Calculated properties

| compound | system | method | remark | CBM depth below vacuum [eV] |
|---|---|---|---|---|
| Cl6 Cu2 Sn1 | V_{Cu}^× in a sheet, 36-atom supercell | HSE12s | doubtful | 6.14 |